Simulation summary

[DFT (r2SCAN)] Ga₄AsP₃ (100) surface [P4̄3m] (remark: on (100), next to Ga): dissociative chemisorption energy of H₂ with fragments on neighbouring sites at the r²SCAN level = -0.81 eV
[DFT (r2SCAN)] Zr₈C₂O [C2/m]: volume = 18 A^3/atom
[r2SCAN+rVV10] Sr₂NbO₄ [I4/mmm]: volume = 14 A^3/atom
[hybrid DFT (HSE06)] NaSbS2 [P1]: ΔEf = -0.7 eV per atom
[DFT (r2SCAN)] WIrAl [F4̄3m], neutral Va_{Al} center, Al-rich conditions: energy of formation = 4.4 eV
[r2SCAN+rVV10] Hf10PdZn3Pb2 [Amm2]: calculated density = 12.47 g/cm³, E_hull (compound itself excluded from the hull) = 55 meV atom⁻¹, cohesive energy Ec = 5.38 eV per atom, DOS(EF) = 0.64 per eV per atom
[DFT (r2SCAN)] Mg3NiGa3 [C2/m], (001) surface, no spin: γ_surf = 0.9 J/m2
[r2SCAN+U] PbVO4 [I41/a]: ΔEf = -1.9 eV per atom
[DFT (r2SCAN)] Ti₂CoPd₅ (111) surface [Pmmm]: γ_surf = 2.0 J/m2
[DFT (r2SCAN)] DyMg [Pm-3m], (100) surface: γ_surf = 1.0 J/m2
[DFT (r2SCAN)] Pt3Cd7 [Imm2]: total magnetic moment per atom = 0.0 Bohr magnetons per atom
[DFT (r2SCAN)] Ba₄SrAs₄ (001) surface [Cmce]: ionization energy = 2.4 eV
[hybrid DFT (HSE06)] CaPdF₄ [I4/mcm]: calculated minimum direct band gap = 3.43 eV
[DFT (r2SCAN)] Mn₂FeRh₄Sb (001) surface [Pmmn]: γ_surf = 1.1 J/m2
[HSEsol] Sc₆TeO₁₂ [R3̄]: calculated band gap = 5.7 eV
[r2SCAN+rVV10] KBa₂Ge₃SbSe [Fmm2]: volume = 32 A^3/atom